Computed values

Within r2SCAN+U, O₁₃V₆ (space group Cm, monoclinic) is found to have a compression modulus of 171 GPa.
AgBC₄N₄ (space group P-43m, cubic) was studied in r2SCAN, where its modulus of rigidity equals 3 GPa and its Young's modulus E equals 9 GPa.
Within r2SCAN, the (001) surface of FePb2 (space group I4/mcm) is found to have a vacuum work function of 3.9 eV.
layered perovskite KLaO₄Ti was studied in r2SCAN+rVV10, where its crystal density equals 4.91 g cm⁻³, its energy above the lowest-energy combination of other phases equals -23 meV/atom and its cohesive energy per atom equals 6.38 eV atom⁻¹.
The (110) surface of Fe3Pd8 (space group Cmmm) was studied in r2SCAN, where its specific surface energy equals 1.9 J/m^2.
Dilute-limit Cu incorporation in Os₅Ta₁₆W₁₁ (space group Im-3m, cubic) was studied in r2SCAN, where its enthalpy of solution of Cu equals 0.64 eV, its solution energy of Cu at the solubility limit equals 0.64 eV, its volume change per Cu solute atom equals -2.8 Å^3 and its ΔH_sol(saturation) − ΔH_sol(elemental reference) equals 0.00 eV.
Within r2SCAN, Cd3SeS2 (space group Cmc21) is found to have a calculated VBM–CBM gap of 1.4 eV.
AlBBaO₄ (space group C2, monoclinic) was studied in HSE06, where its calculated VBM–CBM gap equals 5.9 eV.
Within r2SCAN, Ba₃Ge₅ (space group Cmcm, orthorhombic) is found to have a net spin moment of 0.0 Bohr magnetons per atom.
Within r2SCAN, Cu2GaAlSe2S2 (space group C2) is found to have a crystal density of 4.62 g cm⁻³, an energy above the lowest-energy combination of other phases of 30 meV/atom and a cohesive energy per atom of 3.89 eV atom⁻¹.
Within HSE06 with spin-orbit coupling where it matters, at 300 K, As₄Ba₃Si₂ (space group C2/c, monoclinic) is found to have a hole density-of-states effective mass (HSE06) of 2.59 m_e.
GdO₂Sc (space group R-3m, rhombohedral) was studied in r2SCAN, where its site magnetic moment (max.) equals 7.02 Bohr magnetons, its μ_0M_s equals 0.00 T, its absolute value of the spin polarization at E_F equals 0.00 % and its energy of the lowest non-ferromagnetic order relative to the ferromagnetic state equals -28 meV per magnetic atom.
CdMg₅O₆ (space group C2/m, monoclinic) was studied in r2SCAN, where its electron density-of-states effective mass equals 0.34 m_e, its valence-band DOS effective mass equals 1.73 m_e, its closest approach in energy of the next band to the lowest conduction band in the vicinity of the CBM equals 3.53 eV, its effective electron mass m_n* in the direction of lowest mass equals 0.35 m_e, its heaviest principal electron mass equals 0.35 m_e and its energy separation between the CBM and the opposite-spin conduction band edge equals 0.00 eV.
Within r2SCAN+rVV10, spinel CdO₄Rh₂ is found to have a calculated VBM–CBM gap of 1.2 eV.
skutterudite As₃Ir was studied in HSE06, where its calculated smallest direct gap equals 0.80 eV.
Within r2SCAN+rVV10, BO₆Sc₃(021) surface (space group Pnma, orthorhombic) (remark: about 2.1 eV less on a face of like energy) is found to have a semilocal IP of 7.76 eV and a CBM depth below vacuum (semi-local functional) of 2.87 eV.
Se₃SrZr (space group Pnma, orthorhombic) was studied in HSEsol, where its atomic volume equals 25 Å3/atom.
SiY₂Zn₅(113) surface (space group P2₁/m, monoclinic) was studied in r2SCAN+rVV10, where its specific surface energy equals 1.4 J/m^2.
Within r2SCAN+rVV10, C₆N₆O₃ (space group P2₁, monoclinic) is found to have a calculated VBM–CBM gap of 2.9 eV.
Within r2SCAN, Ag₇Cr₈Hf₈S₃₂Sn(001) surface (space group Fmm2, orthorhombic) is found to have a specific surface energy of 0.6 J/m^2.
AgAl₂Yb (space group R-3m, rhombohedral) was studied in r2SCAN, where its atomic volume equals 19 Å3/atom.
Within r2SCAN, orthorhombic Ag₃Sn(021) surface is found to have a specific surface energy of 0.7 J/m^2.
Within r2SCAN+rVV10, P₄Pr₆Si (space group Cmcm, orthorhombic) is found to have an enthalpy of formation of -1.5 eV atom⁻¹.
Within HSE06, K₂SnTe₃ (space group Cmce, orthorhombic) is found to have a calculated smallest direct gap of 1.65 eV and a calculated E_g^SOC of 1.47 eV.